Formula, Space group, System, Theory, Remark, N↑ − N↓ summed over all Ga atoms [electrons], N↑ − N↓ summed over all Hf atoms [electrons], N↑ − N↓ summed over all In atoms [electrons], N↑ − N↓ summed over all O atoms [electrons], N↑ − N↓ summed over all Zn atoms [electrons]
InGaZnO4, P2/m, "complex formed by a Hf-on-In substitution and a Zn vacancy (Hf_In–V_Zn), Ga and Zn ordered in rows, charge 0, spin 1/2, on the In site with 6 O at a mean 2.19 Å, about C1 symmetry", r2SCAN on HSE06 geometries, this charge is never the stable one, -0.02, 0.00, 0.00, 1.00, 0.02